DFT results

DFT (r2SCAN+U) predicts that CuPdO2 [P2/m] (start: r²SCAN+U) has an E<sub>g</sub> (r2SCAN+U starting point of G0W0) of 0.36 eV.